r²SCAN gives fluorine solute at the Σ7 CSL symmetric tilt boundary (321)[-111] in fcc rhodium (one solute atom per 0.81 nm²) (remark: not checked against measurements; the host has moments that may be an artifact) a free-surface segregation energy from a substitutional site in bulk Rh (negative if bound) (solute at its most stable site on either fracture surface) of -4.29 eV.